Calculations on a free-standing (110) film of 8 cation layers cut from polar orthorhombic (Pca21) HfO2 (polar axis c, at -3% biaxial strain, bare) with HSE06 on r2SCAN+rVV10 geometries (remark: not checked against measurements; it may have no barrier to the lower form; only metastable) yield a specific surface energy (mean of both faces, relative to the equally strained crystal) of 1.83 J/m2, an E − E_bulk(monoclinic P21/c, unstrained) of 662.8 meV per cation and an absolute vacuum-level difference between the two surfaces of 0.00 eV.
Calculations on a freestanding ZrO2 membrane with (010) faces and 6 cation layers, derived from the monoclinic P21/c polymorph (after adsorption of 1 H2O per 27 Å² on each of the two surfaces) with one-shot HSE06 on r2SCAN+rVV10 orbitals and geometries (remark: the same calculation in r2SCAN+rVV10 missed its lab check) yield a specific surface energy (mean of both faces, relative to the crystal and free H2O at 0 K) of 0.62 J/m2 and an average adsorption energy E_ads per H2O molecule, referenced to the clean slab (negative if favourable) of -1.127 eV.
Calculations on a free-standing (111) film of 8 cation layers cut from monoclinic (P21/c) Hf0.5Zr0.5O2 (Hf and Zr in alternate planes, with 4 H2O taken up on each face per 49 Å² cell) with PBEsol on r2SCAN+rVV10 geometries (remark: the same calculation in r2SCAN+rVV10 missed its lab check) yield a specific surface energy (mean of both faces, relative to the crystal and free H2O at 0 K) of -0.24 J/m2 and an average adsorption energy E_ads per H2O molecule, referenced to the clean slab (negative if favourable) of -1.204 eV.